First-principles data

| formula | symmetry | system | method | remark | ⁸⁹Y isotropic hyperfine coupling constant [MHz] | ⁸⁹Y dipolar hyperfine coupling constant T (A∥ = A_iso + 2T) [MHz] |
|---|---|---|---|---|---|---|
| cubic O3Y2 | Ia-3 | hafnium–fluorine defect pair (Hf_Y–F_O), charge -2, spin 1, on the Y site with 6 O at a mean 2.28 Å, about C1 symmetry, nucleus: Y with 5 O at 2.23 to 2.38 Å, with the most spin | DFT-HSE06 | hardly checked against measurements for such a metal; the orbital term is left out, and may be large; the isotropic part lacks core polarization | -22.1 | -1.92 |
| alpha-quartz GeO2 | P3121 | Y on Ge's site next to a vacancy of O, charge 0, spin 1/2, about C1 symmetry, nucleus: Y with 6 O at 2.07 to 3.01 Å, part of the defect, 3.47 Å from the atom with the most spin | PBEsol on HSE06 geometries | this charge is never the stable one; the isotropic part lacks core polarization | -5.77 | -0.47 |
| anatase (O2Ti) | - | yttrium–nitrogen defect pair (Y_Ti–N_O), charge +1, spin 1/2, about Cs symmetry, nucleus: Y with 5 O at 2.12 to 2.26 Å and 1 N at 2.42 Å, part of the defect, 2.42 Å from the atom with the most spin | PBEsol on HSE06 geometries | the isotropic part lacks core polarization | 3.30 | -0.54 |
| α-Al2O3 | R-3c | Y on Al's site next to Y on Al's site, charge +1, spin 1/2, about C1 symmetry, nucleus: Y with 9 O at 2.03 to 2.88 Å, part of the defect, 2.51 Å from the atom with the most spin | PBEsol on HSE06 geometries | the isotropic part lacks core polarization | 4.46 | -1.40 |